DFT results

ωB97M-V//PBE0-D3(BJ) predicts that the gas-phase reaction HfCl3(NCO) → HfCl3 + NCO (remark: not checked against measurements) has a bond dissociation energy at 298 K (as an enthalpy) of 514.8 kJ/mol, a ΔG<sub>rxn</sub> at 298 K and 1 bar of 466 kJ/mol, a ΔG<sub>rxn</sub> at 500 K and 1 bar of 431 kJ/mol and a ΔG<sub>rxn</sub> at 700 K and 1 bar of 397 kJ/mol. r2SCAN meta-GGA gives an interstitial O2 molecule in amorphous InGaZnO4 of low density (5.24 g/cm³) (mean over sites beside voids, Fermi level at the conduction band minimum, against O2 gas) (remark: a learned potential made the glass; not checked against measurements, and a related check on crystals missed; without dispersion) a ΔE<sub>f</sub> (charge 0) of -0.13 eV, a ΔE<sub>f</sub> (charge -1) of -0.28 eV and a ΔE<sub>f</sub> (charge -2) of -0.50 eV. HISS predicts that V_O–2F complex near the interface of a-Al<sub>2</sub>O<sub>3</sub> on a-InGaZnO<sub>4</sub> (5.1 angstroms inside the Al<sub>2</sub>O<sub>3</sub> (amorphous) from interface 2) (remark: one site in one model; includes a wider rearrangement of the stack; a lower structure may be missing; not checked against measurements) has an E<sub>b</sub> relative to 2 free F atoms (positive if bound), E<sub>F</sub> at the VBM of a-InGaZnO<sub>4</sub> of 2.00 eV, an E<sub>bind</sub>(2 F) referenced to free atoms, positive for binding, at E<sub>F</sub> = midgap of a-InGaZnO<sub>4</sub> of 5.56 eV and an energy released on binding 2 free F atoms, for E<sub>F</sub> = E<sub>CBM</sub> of amorphous InGaZnO<sub>4</sub> of 9.11 eV. rev-vdW-DF2 predicts that Al(CH<sub>3</sub>CH(CH<sub>2</sub>)CH<sub>3</sub>)3Cl* + Rh(CO)<sub>2</sub>* → Al(CH<sub>3</sub>CH(CH<sub>2</sub>)CH<sub>3</sub>)2Cl* + Rh(CH<sub>3</sub>CH(CH<sub>2</sub>)CH<sub>3</sub>)(CO)<sub>2</sub>* on the Al/Rh-terminated RhAl(110) surface (remark: this method puts whole depositions too far uphill; an adsorbate has partly split) has a ΔE<sub>rxn</sub> (species adsorbed separately) of -0.75 eV. RPBE//r2SCAN+rVV10 gives the etch step *RuO2 + *F → RuO2F(g) (the Ru is an adatom, and takes F from the terrace) on Ru(0001) with 4.0 F/nm² on the terrace (simulation cell with a 1.01 nm² cross-section parallel to the surface) (remark: not checked against measurements; a structure isn't fully relaxed; the open-shell product is less sure) a desorption energy of the product molecule of 2.11 eV. r2SCAN meta-GGA predicts that the C-P pair (C<sub>Si</sub>–P<sub>Si</sub>) in α-quartz SiO<sub>2</sub> in P3<sub>2</sub>21 (charge +1, atom: C with 3 O at 1.28 to 1.29 Å, part of the defect) has a ground-state Bader charge of C of 2.42 e. DFT (PBEsol) predicts that an anatase cell of 16 TiO<sub>2</sub> units in which aluminum replaces 1 of the titanium atoms and fluorine replaces 1 of the oxygen atoms (most favorable arrangement found, cell and ions relaxed, space group Pm, axes referred to ideal anatase, a ≤ b) (remark: the same calculation in r2SCAN+rVV10 missed its lab check) has a frequency of the a-polarised soft phonon of 244 cm⁻¹, a wavenumber of the soft transverse optical phonon polarised along b of 192 cm⁻¹, a frequency of the soft mode polarized along c of 310 cm⁻¹, a soft-mode share of the a-axis lattice permittivity of 0.35, a soft-mode fraction of the ionic dielectric constant along b of 0.19 and a Δε<sub>soft</sub>/ε<sub>ion</sub> along c of 0.17. RPBE on rescaled r2SCAN geometries predicts that a free-standing 3.98 nm thick (110) film of Ta in Im-3m (17 atomic layers) (remark: not checked against measurements) has an energy ΔE above the bulk crystalline phase (T = 0 K) of 0.128 eV/atom and an effective surface energy γ<sub>eff</sub> at 0 K (excess energy per nominal area) of 2.22 J m⁻². DFT (PBEsol) predicts that the band of the rock of SiH2 bonded to two Ge (one mode per cell) at the reacting site before the step Cl* + H* → HCl(g) (with both atoms from the first of two neighbouring top atoms that aren't dimerised (SiH-Cl and SiH-H); each site atom also has an outer H) on otherwise H-covered Ge(001)-2×1, with its top layer of Si (cell covering 2.6 square nanometres) (remark: not checked against measurements) has an IR intensity per cell with the field normal to the surface of 0.0 km/mol. RPBE-D3//r2SCAN+rVV10 gives HF on OH/H-terminated GaN(10-10), one OH per top Ga and one H per top N (molecular adsorption, coverage 1.01 nm⁻²) (remark: not checked against measurements) an E<sub>slab</sub>+ads − E<sub>slab</sub> − E<sub>ads</sub>,free of -0.64 eV. HSE06 hybrid DFT gives hydrogen interstitial (H_i) in a-In-Ga-Zn-O with In:Ga:Zn = 2:3:1 (site-averaged value) (remark: a learned potential made the glass; not checked against measurements; only 13 of 32 sites gave a value; in r2SCAN it would probably ionise first at some sites; a larger cell would probably lower r2SCAN's barrier at some sites) a lowest single-hop barrier from metal-bound H to hydroxyl, charge state -1 of 1.15 eV. DD-r2SCAN gives substitutional Ni in cubic diamond (C) (total magnetic moment 1 μB for q = +1 and 2 μB for q = 0) (remark: the spin is unsure) a ΔQ (+1/0) of 0.88 amu^½ Å and a largest atomic displacement between the +1 and 0 charge states of 0.09 Å. binary-encounter-Bethe (BEB) theory on Hartree-Fock orbitals with an ωB97M-V threshold predicts that gaseous SiMe3(iPr) (name: isopropyltrimethylsilane) (remark: not checked against measurements) has a total electron-impact ionization cross section at 10 eV of 0.0699 Å², a total electron-impact ionization cross section at 12 eV of 0.477 Å², a total electron-impact ionization cross section at 15 eV of 1.98 Å², a total electron-impact ionization cross section at 20 eV of 6.70 Å², a total electron-impact ionization cross section at 30 eV of 13.5 Å² and a total electron-impact ionization cross section at 50 eV of 19.0 Å². r2SCAN + T-matrix predicts that interstitial Cu in diamond cubic Si in Fd-3m (charge +1) (remark: not checked against measurements; rough, as an atom is too loosely held to be harmonic) has a resonance frequency for phonon scattering of 1.9 THz. HSE06 on r2SCAN geometries gives a Zn atom (neighbours O at 1.99, 2.05, 2.06 and 2.08 Å; H at 1.60 Å; nearest metal Ga at 2.79 Å; 1.6 Å from the defect) at interstitial H (charge 0; as H on metal; nearest metals Zn at 1.6 Å, Ga at 2.6 Å, Zn at 3.2 Å, Ga at 3.4 Å and In at 3.4 Å) in a-InGaZnO (In:Ga:Zn = 1:2:1) (remark: a learned potential made the glass; the structure isn't a minimum in HSE06; the isotropic part lacks core polarization; this form is never the stable one in HSE06) an a<sub>iso</sub>(⁶⁷Zn) of -39.7 MHz, a ⁶⁷Zn hyperfine principal value (smallest in magnitude) of -15.1 MHz, a principal ⁶⁷Zn HFCC (middle in magnitude) of -38.3 MHz and a ⁶⁷Zn hyperfine principal value (largest in magnitude) of -65.8 MHz. transition-state theory on RPBE//r2SCAN+rVV10 predicts that the etch step (*GeF)(*Si)2SiF + HF(g) → (*Si)2SiF2 + *GeHF (HF breaking the Si-Ge dimer bond) on (2×1)-reconstructed Si<sub>0.5</sub>Ge<sub>0.5</sub>(100) surface with each dimer atom terminated by one fluorine atom (initial d(Si–F) = 1.60 Å, d(Si–Si) = 2.35 and 2.36 Å, d(Si–Ge) = 2.47 Å at the reacting Si, 2.47 Å bond cleaved, 1.22 nm² supercell) (remark: r2SCAN+rVV10 missed its lab check on barriers; one random arrangement of the alloy) has a log10 of the rate of passage through the TS in s⁻¹ per free site from the gas-phase reactant at 1 Torr and 25 °C of -17.4, a log10 of the rate of passage through the TS in s⁻¹ per free site from the gas-phase reactant at 1 Torr and 250 °C of -8.7 and a log10 of the rate of passage through the TS in s⁻¹ per free site from the gas-phase reactant at 1 Torr and 600 °C of -3.9.